| crystal | space group | functional | result |
|---|---|---|---|
| C14H11NO3 | P21, No. 4 | r2SCAN+rVV10 | pressure coefficient of the band gap dE_g/dP -189 meV/GPa; calculated band gap volume deformation potential 1.71 eV; calculated derivative of the smallest direct gap with respect to ln V 1.71 eV; bulk modulus of elasticity 9.1 GPa |
| SrPbSiO4 | P212121 | r²SCAN | pressure coefficient of the band gap dE_g/dP -11.1 meV/GPa; calculated band gap volume deformation potential 0.79 eV; calculated derivative of the smallest direct gap with respect to ln V -0.38 eV; bulk modulus of elasticity 71.4 GPa |
| EuMg2Bi2 | P-3m1 | r2SCAN+rVV10 | pressure coefficient of the band gap dE_g/dP -50.6 meV/GPa; calculated band gap volume deformation potential 1.99 eV; calculated derivative of the smallest direct gap with respect to ln V 1.63 eV; d ln μ/d ln V of the magnetic moment μ 0.02; bulk modulus of elasticity 39.4 GPa |
| NiO6Y2Zn | R-3, No. 148 | r2SCAN+U | pressure coefficient of the band gap dE_g/dP 4.0 meV/GPa; calculated band gap volume deformation potential -0.67 eV; calculated derivative of the smallest direct gap with respect to ln V -0.92 eV; bulk modulus of elasticity 168 GPa |
| BaNb4O17Ti3 | Cmcm, No. 63 | r²SCAN | pressure coefficient of the band gap dE_g/dP 3.2 meV/GPa; calculated band gap volume deformation potential -0.48 eV; calculated derivative of the smallest direct gap with respect to ln V -1.03 eV; bulk modulus of elasticity 149 GPa |
| BaMo2O2(P2O7)2 | P21/c | r2SCAN+U | pressure coefficient of the band gap dE_g/dP 18.7 meV/GPa; calculated band gap volume deformation potential -1.34 eV; calculated derivative of the smallest direct gap with respect to ln V -1.39 eV; d ln μ/d ln V of the magnetic moment μ 0.18; bulk modulus of elasticity 71.6 GPa |
| K2Se3 (dipotassium triselenide) | Cmc21, No. 36 | r2SCAN+rVV10 | pressure coefficient of the band gap dE_g/dP 11.5 meV/GPa; calculated band gap volume deformation potential -0.23 eV; calculated derivative of the smallest direct gap with respect to ln V -0.36 eV; bulk modulus of elasticity 19.8 GPa |
| AgBiKRb | Amm2, No. 38 | r2SCAN+rVV10 | pressure coefficient of the band gap dE_g/dP 166 meV/GPa; calculated band gap volume deformation potential -2.95 eV; calculated derivative of the smallest direct gap with respect to ln V -2.34 eV; bulk modulus of elasticity 17.8 GPa |
| BiGeO6Sb | P-31c, No. 163 | r²SCAN | pressure coefficient of the band gap dE_g/dP 13.2 meV/GPa; calculated band gap volume deformation potential -2.02 eV; calculated derivative of the smallest direct gap with respect to ln V -2.02 eV; bulk modulus of elasticity 152 GPa |
| Ag2S3SeSiSr | P1, No. 1 | r²SCAN | pressure coefficient of the band gap dE_g/dP -21.7 meV/GPa; calculated band gap volume deformation potential 0.98 eV; calculated derivative of the smallest direct gap with respect to ln V 1.96 eV; bulk modulus of elasticity 44.9 GPa |
| As2MnSr2 | Ibam, No. 72 | r2SCAN+rVV10 | pressure coefficient of the band gap dE_g/dP -33.4 meV/GPa; calculated band gap volume deformation potential 1.66 eV; calculated derivative of the smallest direct gap with respect to ln V 1.44 eV; d ln μ/d ln V of the magnetic moment μ 0.24; bulk modulus of elasticity 49.8 GPa |
| AsBaCsS4 | Pnma, No. 62 | r2SCAN+rVV10 | pressure coefficient of the band gap dE_g/dP -88.4 meV/GPa; calculated band gap volume deformation potential 2.14 eV; calculated derivative of the smallest direct gap with respect to ln V 2.16 eV; bulk modulus of elasticity 24.2 GPa |
| BiInNb2Rh2 | I-42d, No. 122 | r²SCAN | pressure coefficient of the band gap dE_g/dP 0.9 meV/GPa; calculated band gap volume deformation potential -0.14 eV; calculated derivative of the smallest direct gap with respect to ln V -0.14 eV; bulk modulus of elasticity 157 GPa |
| C4CaO12Zn3 | R32, No. 155 | r²SCAN | pressure coefficient of the band gap dE_g/dP 22.1 meV/GPa; calculated band gap volume deformation potential -2.58 eV; calculated derivative of the smallest direct gap with respect to ln V -2.90 eV; bulk modulus of elasticity 116 GPa |
| Ba4In2Se5Te2 | P4/mbm, No. 127 | r2SCAN+rVV10 | pressure coefficient of the band gap dE_g/dP -33.7 meV/GPa; calculated band gap volume deformation potential 1.13 eV; calculated derivative of the smallest direct gap with respect to ln V 1.12 eV; bulk modulus of elasticity 33.6 GPa |
| Li4O5Se | C2/c, No. 15 | r²SCAN | pressure coefficient of the band gap dE_g/dP 42.5 meV/GPa; calculated band gap volume deformation potential -3.18 eV; calculated derivative of the smallest direct gap with respect to ln V -3.23 eV; bulk modulus of elasticity 74.9 GPa |
| InSe3Si | P-31m, No. 162 | r2SCAN+rVV10 | pressure coefficient of the band gap dE_g/dP -58.5 meV/GPa; calculated band gap volume deformation potential 1.52 eV; calculated derivative of the smallest direct gap with respect to ln V -1.25 eV; bulk modulus of elasticity 26.0 GPa |
| NiO6TaTi | P42nm, No. 102 | r2SCAN+U | pressure coefficient of the band gap dE_g/dP 25.9 meV/GPa; calculated band gap volume deformation potential -5.26 eV; calculated derivative of the smallest direct gap with respect to ln V -5.20 eV; d ln μ/d ln V of the magnetic moment μ 2.14; bulk modulus of elasticity 203 GPa |
| Cl9Cs3Ti2 | P63/mmc, No. 194 | r2SCAN+U+rVV10 | pressure coefficient of the band gap dE_g/dP -18.1 meV/GPa; calculated band gap volume deformation potential 0.30 eV; calculated derivative of the smallest direct gap with respect to ln V 0.25 eV; d ln μ/d ln V of the magnetic moment μ 0.07; bulk modulus of elasticity 16.4 GPa |
| F6ScY | Fm-3m, No. 225 | r²SCAN | pressure coefficient of the band gap dE_g/dP 67.9 meV/GPa; calculated band gap volume deformation potential -5.91 eV; calculated derivative of the smallest direct gap with respect to ln V -5.91 eV; bulk modulus of elasticity 87.0 GPa |
| Li10O9Zn4 | P42/nmc, No. 137 | r²SCAN | pressure coefficient of the band gap dE_g/dP 22.7 meV/GPa; calculated band gap volume deformation potential -2.40 eV; calculated derivative of the smallest direct gap with respect to ln V -2.40 eV; bulk modulus of elasticity 106 GPa |
| BaCClNS | P21/m, No. 11 | r²SCAN | pressure coefficient of the band gap dE_g/dP -75.9 meV/GPa; calculated band gap volume deformation potential 2.09 eV; calculated derivative of the smallest direct gap with respect to ln V 0.93 eV; bulk modulus of elasticity 27.5 GPa |
| BaCl4Pd | Pbcn, No. 60 | r2SCAN+rVV10 | pressure coefficient of the band gap dE_g/dP -48.1 meV/GPa; calculated band gap volume deformation potential 1.40 eV; calculated derivative of the smallest direct gap with respect to ln V 1.40 eV; bulk modulus of elasticity 29.1 GPa |
| In2MgSe2Te2 | C2, No. 5 | r2SCAN+rVV10 | pressure coefficient of the band gap dE_g/dP 29.1 meV/GPa; calculated band gap volume deformation potential -0.86 eV; calculated derivative of the smallest direct gap with respect to ln V -0.86 eV; bulk modulus of elasticity 29.6 GPa |
| Cs2LiS4V | Fddd, No. 70 | r2SCAN+rVV10 | pressure coefficient of the band gap dE_g/dP -33.2 meV/GPa; calculated band gap volume deformation potential 0.57 eV; calculated derivative of the smallest direct gap with respect to ln V 0.57 eV; bulk modulus of elasticity 17.2 GPa |
| Hf3O12Y4 | P-1, No. 2 | r²SCAN | pressure coefficient of the band gap dE_g/dP 14.1 meV/GPa; calculated band gap volume deformation potential -2.45 eV; calculated derivative of the smallest direct gap with respect to ln V -3.26 eV; bulk modulus of elasticity 174 GPa |
| As2O8SrZn2 | P21/c, No. 14 | r²SCAN | pressure coefficient of the band gap dE_g/dP 29.0 meV/GPa; calculated band gap volume deformation potential -1.78 eV; calculated derivative of the smallest direct gap with respect to ln V -1.78 eV; bulk modulus of elasticity 61.6 GPa |
| BK3S3 | P21/c, No. 14 | r2SCAN+rVV10 | pressure coefficient of the band gap dE_g/dP -51.9 meV/GPa; calculated band gap volume deformation potential 0.98 eV; calculated derivative of the smallest direct gap with respect to ln V 0.34 eV; bulk modulus of elasticity 18.8 GPa |
| Ba2Hf7O16 | R-3, No. 148 | r²SCAN | pressure coefficient of the band gap dE_g/dP 13.0 meV/GPa; calculated band gap volume deformation potential -2.55 eV; calculated derivative of the smallest direct gap with respect to ln V -1.98 eV; bulk modulus of elasticity 197 GPa |
| C26H28O2S4 | P-1, No. 2 | r2SCAN+rVV10 | pressure coefficient of the band gap dE_g/dP -59.5 meV/GPa; calculated band gap volume deformation potential 0.71 eV; calculated derivative of the smallest direct gap with respect to ln V 0.71 eV; bulk modulus of elasticity 12.0 GPa |
| Gd2O7V2 | Fd-3m, No. 227 | r2SCAN+U | pressure coefficient of the band gap dE_g/dP -2.0 meV/GPa; calculated band gap volume deformation potential 0.41 eV; calculated derivative of the smallest direct gap with respect to ln V 0.03 eV; d ln μ/d ln V of the magnetic moment μ 0.10; bulk modulus of elasticity 208 GPa |
| Au2S4SnSr | I222, No. 23 | r2SCAN+rVV10 | pressure coefficient of the band gap dE_g/dP -182 meV/GPa; calculated band gap volume deformation potential 5.73 eV; calculated derivative of the smallest direct gap with respect to ln V 5.10 eV; bulk modulus of elasticity 31.5 GPa |